## a-Al2O3–crystalline HfNb interface
r²SCAN with HSE06 band edges results
remark: a learned potential made the glass; doubtful
hole injection barrier: 4.976 eV

## cubic ZnTe (zinc telluride) in F-43m
dielectric-dependent hybrid r²SCAN results
computed spin-orbit-corrected bandgap Eg: 2.33 eV
measured: band gap = 2.25 eV (sphalerite, at Γ)

## film of tetragonal InGaSb2 (112) [zincblende (110)] on chalcopyrite-type ZnSnSb2 (110), fit 2
r²SCAN+rVV10 results
remark: not checked against measurements
valence band offset Ev(InGaSb2) − Ev(ZnSnSb2): 0.00 eV
conduction band offset Ec(InGaSb2) − Ec(ZnSnSb2): -0.20 eV

## hexagonal Pm (0001)/cubic AlP (110) junction
r²SCAN+rVV10 results
minimum interfacial distance: 2.84 Å
dipole potential step across the interface: -1.29 eV

## crystalline HfWC2 on amorphous HfO2 with 7 O/nm² between them
r²SCAN results
remark: a learned potential made the glass; this method failed its lab check
effective work function of the metal on the dielectric: 3.954 eV

## ScPd/AlAs (001) metal-semiconductor junction
r²SCAN with HSE06 band edges results
remark: this method failed its lab check
electron injection barrier: 0.62 eV
hole injection barrier: 1.37 eV

## film of hexagonal WS2 (0001) on rhombohedral YOF (0001)
r²SCAN+rVV10 with HSE06 band edges results
valence band offset Ev(WS2) − Ev(YOF): 1.90 eV
conduction band offset Ec(WS2) − Ec(YOF): -3.25 eV

## MoB/Ge (111) metal-semiconductor junction
r²SCAN with HSE06 band edges results
remark: this method failed its lab check
electron injection barrier: 0.67 eV
hole injection barrier: -0.02 eV

## Ge/Mg0.0625Zn0.9375Se interface, pseudomorphic on Ge(110)
HSE06 + SOC results
remark: this method failed a lab check: barrier for electrons
conduction band offset Ec(Zn0.9375Mg0.0625Se) − Ec(Ge): 0.034 eV

## MgIr2/6H-SiC (0001) metal-semiconductor junction
r²SCAN with HSE06 band edges results
remark: this method failed its lab check
electron injection barrier: 1.37 eV
hole injection barrier: 1.54 eV

## Mo5Si3/InAs (001) metal-semiconductor junction
r²SCAN with HSE06 band edges results
remark: this method failed its lab check
electron injection barrier: -0.30 eV
hole injection barrier: 0.55 eV

## Sc (0001)/rock salt-structured TaN (001) stack
r²SCAN+rVV10 results
interfacial spacing d: 1.81 Å

## film of tetragonal SnO (001) on cubic K2O (111)
r²SCAN+rVV10 with HSE06 band edges results
valence band offset Ev(SnO) − Ev(K2O): 0.22 eV
conduction band offset Ec(SnO) − Ec(K2O): -2.75 eV

## Nb5Si3/Si (111) metal-semiconductor junction, with As segregated at the interface
r²SCAN with HSE06 band edges results
remark: this method failed its lab check
electron injection barrier: 0.35 eV
hole injection barrier: 0.77 eV

## orthorhombic TaNi3 (010)/rhombohedral InSe (0001) junction
r²SCAN+rVV10 results
minimum interfacial distance: 2.30 Å
dipole potential step across the interface: -0.10 eV

## B_Si at the rough SiO2/Si(001) interface, 1.69×10¹⁴ per cm²
HSE results
remark: a nearly equal site gives another shift; includes band bending; an idealized interface; this method failed its lab check
ΔV_dopant (electron energy, SiO2 − Si): 0.78 eV

## TiSb/diamond (110) metal-semiconductor junction
r²SCAN results
interfacial energy per unit area (γ_int): 3.11 J/m2

## cubic LaCd (100)/orthorhombic Sb2Se3 (100)
r²SCAN+rVV10 with HSE06 band edges results
remark: this method failed a lab check: a barrier's change between two metals on one substrate
electron injection barrier: 0.86 eV
hole injection barrier: 0.48 eV

## MgTe0.1875S0.8125/Cd0.4375Hg0.5625S interface, pseudomorphic on InP(110)
HSE06 + SOC results
conduction band offset Ec(Hg0.5625Cd0.4375S) − Ec(MgS0.8125Te0.1875): -1.910 eV
valence band offset Ev(MgS0.8125Te0.1875) − Ev(Hg0.5625Cd0.4375S): -0.082 eV
computed band gap Eg of MgTe0.1875S0.8125: 3.035 eV
computed band gap Eg of Cd0.4375Hg0.5625S: 1.044 eV

## Pm-3m RuAl(110) on F-43m BN(110)
r²SCAN+rVV10 results
remark: this method failed a lab check: work of separation
work of interfacial separation: 2.20 J/m2

## Fm-3m TiN(100) on P21/m ZrSe3(001)
r²SCAN+rVV10 results
minimum interfacial distance: 2.88 Å
dipole potential step across the interface: -2.17 eV

## a-B0.9Al0.1O1.5 on top of 1L MoS2
r²SCAN results
remark: a learned potential made the glass; this method failed its lab check
dielectric layer mass density: 1.621 g cm⁻³
insulator ε∞: 1.967

## trigonal La2O3 (0001)/monoclinic Bi2Se3O10 (110) junction
r²SCAN+rVV10 results
work of interfacial separation: 0.66 J/m2
minimum interfacial distance: 1.99 Å
dipole potential step across the interface: -0.28 eV

## film of orthorhombic Sr2Ta2O7 (010) on cubic Ge (110)
r²SCAN+rVV10 with HSE06 band edges results
valence band offset Ev(Sr2Ta2O7) − Ev(Ge): -4.23 eV
conduction band offset Ec(Sr2Ta2O7) − Ec(Ge): -0.55 eV

## film of tetragonal Cu2HgSiTe4 (001) on cubic AlAs (100)
r²SCAN+rVV10 with HSE06 band edges results
valence band offset Ev(Cu2HgSiTe4) − Ev(AlAs): 0.37 eV
conduction band offset Ec(Cu2HgSiTe4) − Ec(AlAs): -0.92 eV

## tetragonal AlInP2 (100) [zincblende (110)]/tetragonal Ga2AsP (100) [zincblende (110)] junction
r²SCAN+rVV10 results
work of separation (WoS): 2.16 J/m2
minimum distance across the interface: 2.34 Å
potential energy step across the interfacial dipole layer: 0.00 eV

## Ca (111)/YF3 (010) stack
r²SCAN+rVV10 results
interfacial spacing d: 2.19 Å

## Ge on (001)-oriented Si0.25Ge0.75 with Zn occupying Ge or Si lattice sites at the interface, 1.59×10¹⁴ per cm²
r²SCAN results
remark: the alloy is an ordered stand-in
E_rel (Ge site, Si0.25Ge0.75 interior, main interface site = 0): 0.19 eV
E_rel (Si site, Si0.25Ge0.75 interior, main interface site = 0): 0.16 eV
substitutional impurity energy on the silicon site in the sixth atomic plane of Si0.25Ge0.75, referenced to the principal interface site: 0.16 eV
energy on the Si site in the third Si0.25Ge0.75 atomic layer relative to the main interface site: 0.14 eV
energy change on moving the impurity from the main interface site to the Si site in the second atomic layer of Si0.25Ge0.75: 0.12 eV
E(Ge site, 1st atomic layer of Si0.25Ge0.75) − E(main interface site): 0.12 eV

## Bi (0001)/WSi2 (101) stack
r²SCAN+rVV10 results
work of separation (WoS): 0.90 J/m2
adhesion work (no more than twice the surface energy of the metal): 0.62 J/m2
equilibrium wetting angle θeq: 0 degrees
interfacial spacing d: 1.94 Å

## Ni2In3/H-terminated diamond (110) metal-semiconductor junction
r²SCAN results
interfacial energy per unit area (γ_int): 0.18 J/m2

## Amm2 BaTiO3(010) on Pnma MoO3(100)
r²SCAN+rVV10 results
work of interfacial separation: 0.33 J/m2
minimum interfacial distance: 2.76 Å
dipole potential step across the interface: -0.37 eV

## monoclinic TaON (100)/orthorhombic Cd2GeAs4 (001) junction
r²SCAN+rVV10 results
work of interfacial separation: 0.65 J/m2
minimum interfacial distance: 2.32 Å
dipole potential step across the interface: 0.57 eV